DFT results

Task: estimate the r²SCAN result for InGa3N4 (space group P-43m).
Answer: electronic permittivity 6.15, ionic permittivity 4.82, refractive index 2.48, birefringence 0.000, reflectance below the gap 0.181 and electronic polarisability 14.9 Å³ per formula unit

Task: estimate the HSE result for NiIn2S4 (space group Imma).
Answer: electronic permittivity 7.02, refractive index 2.65, birefringence 0.079, reflectance below the gap 0.204 and electronic polarisability 23.3 Å³ per formula unit

Task: estimate the r2SCAN+U and HSE06 result for GdMn2O5 (space group Pbam, orthorhombic).
Answer: electronic permittivity 5.34, ionic permittivity 8.44, refractive index 2.31, birefringence 0.300, reflectance below the gap 0.157 and electronic polarisability 12.7 Å³ per formula unit

Q: What does HSE give for MnS8Ti3 (space group R-3m, rhombohedral)?
A: The electronic permittivity is 12.4, the refractive index is 3.53, the birefringence is 1.702, the reflectance below the gap is 0.312 and the electronic polarisability is 44.4 Å³ per formula unit.

Q: What does r²SCAN give for In4O9Sc2 (space group P-3c1, trigonal)?
A: The electronic permittivity is 4.33, the ionic permittivity is 9.83, the refractive index is 2.08, the birefringence is 0.062, the reflectance below the gap is 0.123 and the electronic polarisability is 23.4 Å³ per formula unit.

Q: What does r²SCAN give for Be2SeTe (space group I-42d, tetragonal)?
A: The electronic permittivity is 6.32, the ionic permittivity is 1.67, the refractive index is 2.51, the birefringence is 0.004, the reflectance below the gap is 0.186 and the electronic polarisability is 12.1 Å³ per formula unit.

Q: What does HSE give for NaDy(SO4)2·H2O (space group P3121, trigonal)?
A: The electronic permittivity is 2.49, the refractive index is 1.58, the birefringence is 0.050, the reflectance below the gap is 0.050 and the electronic polarisability is 13.5 Å³ per formula unit.

Q: What does r2SCAN and HSE06 give for CaF5Pd (space group C2/c, monoclinic)?
A: The electronic permittivity is 2.68, the ionic permittivity is 3.16, the refractive index is 1.64, the birefringence is 0.207, the reflectance below the gap is 0.058 and the electronic polarisability is 9.24 Å³ per formula unit.

Q: What does HSE give for CCdFKO3 (space group P-6c2, hexagonal)?
A: The electronic permittivity is 2.43, the refractive index is 1.56, the birefringence is 0.124, the reflectance below the gap is 0.048 and the electronic polarisability is 7.80 Å³ per formula unit.

Task: estimate the r2SCAN and r2SCAN+rVV10 result for SeTeZn2 (space group P3m1, trigonal).
Answer: electronic permittivity 7.07, ionic permittivity 2.77, refractive index 2.66, birefringence 0.031, reflectance below the gap 0.206 and electronic polarisability 16.1 Å³ per formula unit

Q: What does HSE give for BrPr3S8Si2 (space group C2/c, monoclinic)?
A: The electronic permittivity is 5.38, the refractive index is 2.32, the birefringence is 0.062, the reflectance below the gap is 0.158 and the electronic polarisability is 47.7 Å³ per formula unit.

Task: estimate the HSE result for B2Eu3O6 (space group C2/c, monoclinic).
Answer: electronic permittivity 3.43, refractive index 1.85, birefringence 0.122, reflectance below the gap 0.089 and electronic polarisability 15.8 Å³ per formula unit

Task: estimate the HSE result for Mg2HgTe3 (space group Cc).
Answer: electronic permittivity 6.36, refractive index 2.52, birefringence 0.034, reflectance below the gap 0.187 and electronic polarisability 31.1 Å³ per formula unit

Q: What does r²SCAN give for Bi2O2S (space group Pnnm, orthorhombic)?
A: The electronic permittivity is 9.23, the refractive index is 3.04, the birefringence is 0.279, the reflectance below the gap is 0.255, the electronic polarisability is 15.8 Å³ per formula unit and the highest polar longitudinal frequency is 544 cm-1.

Q: What does r²SCAN give for PbZnF6 (space group R-3)?
A: The electronic permittivity is 2.69, the ionic permittivity is 4.59, the refractive index is 1.64, the birefringence is 0.031, the reflectance below the gap is 0.059 and the electronic polarisability is 9.51 Å³ per formula unit.

Q: What does HSE give for HgS3Zn2 (space group Fdd2, orthorhombic)?
A: The electronic permittivity is 5.87, the refractive index is 2.42, the birefringence is 0.021, the reflectance below the gap is 0.173 and the electronic polarisability is 19.0 Å³ per formula unit.

Task: estimate the HSE result for As2BaSi (space group I-42d, tetragonal).
Answer: electronic permittivity 9.62, refractive index 3.10, birefringence 0.306, reflectance below the gap 0.262 and electronic polarisability 18.9 Å³ per formula unit

Q: What does PBEsol+U give for BaNi2O8V2 (space group R-3, rhombohedral)?
A: The electronic permittivity is 4.53, the ionic permittivity is 7.15, the refractive index is 2.13, the birefringence is 0.061, the reflectance below the gap is 0.130 and the electronic polarisability is 21.0 Å³ per formula unit.

Task: estimate the HSE result for GaO4V (space group Pnc2, orthorhombic).
Answer: electronic permittivity 5.59, refractive index 2.36, birefringence 0.243, reflectance below the gap 0.164 and electronic polarisability 8.45 Å³ per formula unit

Task: estimate the r²SCAN result for monoclinic F6KRb2Y.
Answer: electronic permittivity 2.00, ionic permittivity 5.57, refractive index 1.41, birefringence 0.005, reflectance below the gap 0.029 and electronic polarisability 11.7 Å³ per formula unit

Task: estimate the r²SCAN result for O9Ti4Tl2 (space group C2/m, monoclinic) (remark: has imaginary modes).
Answer: electronic permittivity 5.23, ionic permittivity 32.7, refractive index 2.29, birefringence 0.127, reflectance below the gap 0.153 and electronic polarisability 29.3 Å³ per formula unit

Q: What does r2SCAN+rVV10 and PBEsol+U give for patrónite (S4V)?
A: The electronic permittivity is 7.00, the ionic permittivity is 0.32, the refractive index is 2.65, the birefringence is 0.748, the reflectance below the gap is 0.204 and the electronic polarisability is 16.7 Å³ per formula unit.

Q: What does HSE give for Sr2ZnIrO6 (space group I4/m)?
A: The electronic permittivity is 5.58, the refractive index is 2.36, the birefringence is 0.017, the reflectance below the gap is 0.164 and the electronic polarisability is 17.8 Å³ per formula unit.

Q: What does r2SCAN and r2SCAN+rVV10 give for ClIPb (space group Pnma, orthorhombic)?
A: The electronic permittivity is 6.62, the ionic permittivity is 61.8, the refractive index is 2.57, the birefringence is 0.123, the reflectance below the gap is 0.194 and the electronic polarisability is 14.1 Å³ per formula unit.

Task: estimate the r2SCAN and r2SCAN+rVV10 result for AlGaSrTe4 (space group P4/nbm, tetragonal).
Answer: electronic permittivity 7.27, ionic permittivity 3.83, refractive index 2.70, birefringence 0.339, reflectance below the gap 0.210 and electronic polarisability 37.0 Å³ per formula unit

Q: What does HSE give for BaGa2B2O7 (space group Cmcm)?
A: The electronic permittivity is 2.93, the refractive index is 1.71, the birefringence is 0.080, the reflectance below the gap is 0.069 and the electronic polarisability is 13.9 Å³ per formula unit.

Q: What does r2SCAN+U and HSE06 give for SrCo(AsO4)(OH) (space group P212121)?
A: The electronic permittivity is 3.17, the ionic permittivity is 5.15, the refractive index is 1.78, the birefringence is 0.020, the reflectance below the gap is 0.079 and the electronic polarisability is 10.6 Å³ per formula unit.

Q: What does r2SCAN and r2SCAN+rVV10 give for HoSe2Tl (space group R-3m, rhombohedral)?
A: The electronic permittivity is 7.46, the ionic permittivity is 13.5, the refractive index is 2.73, the birefringence is 0.135, the reflectance below the gap is 0.215 and the electronic polarisability is 18.3 Å³ per formula unit.

Task: estimate the r2SCAN and HSE06 result for AgF5Ru (space group C2/c, monoclinic).
Answer: electronic permittivity 2.81, ionic permittivity 2.28, refractive index 1.68, birefringence 0.118, reflectance below the gap 0.064 and electronic polarisability 10.1 Å³ per formula unit

Task: estimate the HSE result for SnICl (space group Pnma).
Answer: electronic permittivity 5.86, refractive index 2.42, birefringence 0.354, reflectance below the gap 0.173 and electronic polarisability 14.0 Å³ per formula unit

Task: estimate the HSE result for spiroffite (Mn2O8Te3).
Answer: electronic permittivity 3.75, refractive index 1.94, birefringence 0.210, reflectance below the gap 0.102 and electronic polarisability 23.6 Å³ per formula unit

Q: What does HSE give for Ba2GeSe2Te2 (space group P21/m, monoclinic)?
A: The electronic permittivity is 6.10, the refractive index is 2.47, the birefringence is 0.114, the reflectance below the gap is 0.179 and the electronic polarisability is 35.5 Å³ per formula unit.